First-principles data

[DFT-r2SCAN] La2Ni12P7 [P-6, #174]: B_0 = 167 GPa
[derived from the study of a defect (r2SCAN, against HSE06's band edges), and from the study of self-trapping (r2SCAN, with the carrier's self-interaction removed)] Ruddlesden-Popper Ba2ZrO4 [I4/mmm]: reaction energy for replacement of a hole by a proton = -1.23 eV
[DFT-HSE06] PtSn7W8O32 [C2, #5]: theoretical E_gap = 2.0 eV
[r2SCAN+rVV10] La4Si2I [R-3m, #166]: volume = 34 Å^3/atom
[DFT-r2SCAN] Zr5Ti7O24 [Pc, #7]: volume = 11 Å^3/atom
[DFT-r2SCAN] Li5As4 [C2/m, #12]: volumetric mass density = 3.46 g/cm^3, formation energy ΔE_cp relative to the most competing phases = 15 meV atom⁻¹, cohesive energy of the solid = 2.76 eV atom⁻¹, DOS at E_F = 0.15 per eV per atom
[r2SCAN+D4] ZnAl [R-3m, #166]: shear modulus G = 31 GPa, E = 85 GPa
[the study of a defect (r2SCAN, against HSE06's band edges, with one trapped carrier's self-interaction removed)] Y3BiO6 [R-3, #148], sodium-on-yttrium substitution: energy of formation of the defect with the Fermi energy at the gap centre, in the growth limit that favours it = -2.02 eV